Computed values

* Ag₂SnAsS₄ (P1): DFT-r2SCAN formation energy per atom -0.2 eV per atom
* CrRh₆Pt (P4/mmm): DFT-r2SCAN formation energy per atom -0.1 eV per atom
* Sr₂GaAlS₅ (Cmc2₁): DFT-r2SCAN formation energy per atom -1.7 eV per atom
* La3Ni6Ga2 (Im-3m): DFT-r2SCAN formation energy per atom -0.4 eV per atom
* FePd₁₄Au (Amm2): DFT-r2SCAN formation energy per atom 0.0 eV per atom
* Ag₄InGa₃ (Imm2): DFT-r2SCAN formation energy per atom 0.1 eV per atom
* TlIn₂Br₄ (C2/m): r2SCAN+rVV10 formation energy per atom -0.8 eV per atom
* Tl₃NpSb₃S₈ (R3̄m): r2SCAN+rVV10 formation energy per atom -0.7 eV per atom